DFT results

[Ti(C6H4O2)2(OH)2]²⁻(aq), distorted octahedral, singlet, ligand bound by 4 phenolic O; ligand, in any protonation state: catecholate by ωB97M-V/SMD//B3LYP-D4 with no outer waters => highest occupied orbital eigenvalue ε_H -7.264 eV, LUMO energy level (E_LUMO, potentially a diffuse state) 0.855 eV, implicit-solvent free energy of solvation -736.8 kJ/mol, dipole moment (origin at the center of mass) 6.53 D
[Co(C7H6N2)(OH)(H2O)3]⁺ dissolved in water, trigonal bipyramidal, quartet, ligand bound by 1 ring N, protonated at ring N; ligand, in any protonation state: benzimidazole by ωB97M-V/SMD//B3LYP-D4 with no outer waters => highest occupied orbital eigenvalue ε_H -8.975 eV, LUMO energy level (E_LUMO, potentially a diffuse state) 0.570 eV, implicit-solvent free energy of solvation -310.0 kJ/mol, dipole moment (origin at the center of mass) 8.99 D